Computed values

crystal, space group, method, remark, formation energy from the elements [eV per atom], measured
Fe3Co2Pt4, C2/m, GGA-PBEsol, -, -0.13, -
FeLa₂O₄, "I4/mmm, #139", GGA-PBEsol, -, -2.78, -
GaPd₂Sr, "P6₃/mmc, #194", SOGGA, doubtful: it includes the strain energy of another functional's geometry, -0.65, -
Mo₅W₄Zr, "P4/mmm, #123", rev-vdW-DF2, doubtful: it includes the strain energy of another functional's geometry, -0.02, -
Cl₆CsLiTe, "P312, #149", WC, doubtful: it includes the strain energy of another functional's geometry, -1.28, -
OsSbTe, "P2₁/c, #14", optB88-vdW, doubtful: it includes the strain energy of another functional's geometry, 0.15, -
Cu3Ge, I4/mmm, GGA-PBEsol, -, -0.01, -
HfN₈Ti₄Zr₃, "R3m, #160", MS-B86bl, doubtful: it includes the strain energy of another functional's geometry, -1.61, -
Ge₂MnZr, "P4/nmm, #129", HSE, doubtful: it includes the strain energy of another functional's geometry, -0.47, -
Al₅GaNi₈Pd₂, "I4/mmm, #139", PET-OMat-S (machine-learned potential), -, -0.54, -
In₂NZr₆, "Fm3̄m, #225", r²SCAN, -, -0.65, -
AlSb, "P4₂/mnm, #136", r²SCAN+D3(BJ), -, -0.15, "AlSb (zincblende, F-43m): formation enthalpy = -50.4 kJ/mol, or -0.261 eV/atom (298.15 K)"
Cd₂Hg₂S₂SeTe, "Amm2, #38", GGA-PBEsol, -, -0.33, -
S₆SnTiZr, "R3, #146", r²SCAN+D3(BJ), -, -1.27, -
MgS₃TeZn₃, "Pm, #6", GGA-PBEsol, -, -0.84, -
As₄CuLiPd₂Sr₄, "Imm2, #44", BEEF-vdW, doubtful: it includes the strain energy of another functional's geometry, -0.93, -
Ca3MgO4, Cmmm, MACE-MPA-0 (machine-learned potential), -, -2.96, -
HfTi2Fe3IrRh2Ga3, Cm, MACE-MPA-0 (machine-learned potential), -, -0.58, -
Cs2KRhF6, Fm-3m, HSE, -, -2.57, -
GeLa₂SiZn₆, "Amm2, #38", GGA-PBEsol, -, -0.49, -
CSbTi₂, "P6₃/mmc, #194", HSE, doubtful: it includes the strain energy of another functional's geometry, -0.80, -
Al₂Ti, "I4₁/amd, #141", WC, doubtful: it includes the strain energy of another functional's geometry, -0.45, -
AgCu₄Ni, "P3̄m1, #164", MACE-MPA-0 (machine-learned potential), -, 0.09, -
H₂IRbSe, "Pmma, #51", HSE, doubtful: it relaxed to a cell whose proportions differ from the given one's by over 8%, -0.69, -
Ag₃NaSe₄Zr, "P4̄3m, #215", BLYP, -, -0.83, -
Mo₃TaW, "Cm, #8", r²SCAN, -, -0.08, -
FeIrV₆, "Pm3̄, #200", BEEF-vdW, -, -0.31, -
Y2ZrRh3, P-3m1, GGA-PBEsol, -, -0.77, -
Fe5Pt5Pd2, C2/m, GGA-PBEsol, -, -0.11, -
Mg₂Sn₅, "P4/mbm, #127", r²SCAN+D3(BJ)-ATM, doubtful: it includes the strain energy of another functional's geometry, -0.01, -
AgGaP₂S₅Se, "P1, #1", rev-vdW-DF2, -, -0.36, -
MgRhY, "Pnma, #62", TM, doubtful: it includes the strain energy of another functional's geometry, -0.56, -